Computed values

MACE-MPA-0 (machine-learned potential) predicts that CoAgCuAl5 (space group P3m1) has an elastic stiffness c11 of 163.5 GPa, an elastic stiffness c12 of 99.34 GPa, an elastic stiffness c13 of 55.56 GPa, an elastic stiffness c33 of 159.4 GPa and an elastic stiffness c44 of 27.33 GPa.
DFT (PBEsol) gives Y3As2Bi (space group P-3m1) (P3m1 order with 33% unlike pairs) a heat of formation of -1.36 eV atom⁻¹.
HSE06 hybrid DFT predicts that Ni₆PdIr₂Fe₃ (space group Pmm2) (+2.4% biaxial strain in the (001) plane, other dimensions held) has a DOS within ~0.4 eV of E_F of 0.297 states/eV per atom, a degree of spin polarisation around E_F of -0.37 % and a largest local spin magnetic moment μ_spin of 3.605 μ_B.
DFT-LDA predicts that AuRh₃ (space group Cmmm) has a DOS within ~0.2 eV of E_F of 1.625 states/eV per atom and a Fermi velocity averaged over the Fermi surface of 3.209 10⁵ m/s.